Simulation summary

1. BaNbO3(100) (Pm-3m)/InSe(0001) (P-6m2) interface: r2SCAN+rVV10 shortest nearest-neighbour distance across the interface 3.10 angstrom, interfacial dipole -2.14 eV
2. Pm-3m PrHg(110) on Pm-3m PrCd(110): r2SCAN+rVV10 ideal work of separation 1.95 J m⁻², shortest nearest-neighbour distance across the interface 3.30 angstrom, Φ(PrHg) − Φ(PrCd) -0.151 eV